Simulation summary

compound & symmetry & system & theory & remark & result \\
\hline
GaRuMnTa & F$\bar{4}$3m & - & GAM & - & electronic density of states near the Fermi level (within about 0.4 eV) 0.776 states/eV per atom; spin polarization ratio near the Fermi energy -79.59 %; largest local magnetic moment (spin contribution) 1.264 μB \\
PtCo$_{4}$ & I4/m & - & DFT-PBEsol & - & C$_{13}$ 203.8 GPa; C$_{33}$ 322.9 GPa; C$_{44}$ 153.3 GPa; largest local magnetic moment (spin contribution) 1.713 μB; Poisson's ratio (Voigt–Reuss–Hill average) 0.312; v$_{L}$ (polycrystal) 5.549 km/s \\
cobalt monogermanide (CoGe) & Pnma & - & DFT (r2SCAN) & - & E$_{f}$ -0.06 eV per atom \\
(110)-oriented CuFe$_{2}$Hf$_{3}$ surface & P4/mmm & film thickness 8.7 Å & hybrid DFT (HSE06) & - & electronic density of states near the Fermi level (within about 0.2 eV) 0.550 states/eV per atom \\
NaAlF4 & Cmcm & (110) surface, 3.5 Å film & vdW-DF2 & - & theoretical band gap E$_{g}$ 5.78 eV \\
NbTi$_{3}$Ge$_{8}$ & C222 & Hf on the Nb site (Hf$_{Nb}$), 1 in every 4 substituted & SevenNet-0 (machine-learned potential) & - & substitution energy -0.18 eV \\
Sb4Te3 & R-3m & Nb substituting for Sb (6-fold site), 1 in 28 & DFT (LDA) & - & theoretical energy separation between the highest filled and lowest empty states 0.000 eV \\
(11$\bar{2}$0)-oriented Nb$_{2}$CP MAX phase surface & - & film thickness 8.2 Å & DFT-PBEsol & - & electronic density of states near the Fermi level (within about 0.2 eV) 0.620 states/eV per atom \\
Ba2Sc2O5 & Pbam & Cs substituting for Ba, 1 in 8 & DFT (r2SCAN) & - & a-axis lattice constant 6.003 angstrom; lattice parameter b 11.92 angstrom; c 4.003 angstrom; avg. dopant–NN distance (8 neighbors) 2.999 angstrom; relative change in volume per atom 1.753 % \\
AgMnSe2 & P-3m1 & - & DFT-PBEsol & - & electronic density of states near the Fermi level (within about 0.4 eV) 0.499 states/eV per atom; spin polarization ratio near the Fermi energy 37.71 %; largest local magnetic moment (spin contribution) 3.800 μB \\
FeB-type titanium monosilicide & Pnma & Cd on the Si site (Cd$_{Si}$), 1 in every 16 substituted & PET-OMat-S (machine-learned potential) & - & substitution energy 2.55 eV \\
Mg3ZnO4 & Imm2 & (100) surface, 5.2 Å film & HISS & doubtful: it includes the strain energy of another functional's geometry & surface energy 1.30 J m-2 \\